Computed values

compound	system	method	remark	E_des [eV]
(2×2) N-adatom reconstruction of InN(0001) (otherwise H-covered)	reaction C2H5* → C2H5(g) (desorption of a radical) at a surface N adatom, neighbouring In atom carrying H, lateral cell area 1.30 nm²	HSE06-D3(BJ)//r2SCAN+rVV10	not checked against measurements	4.01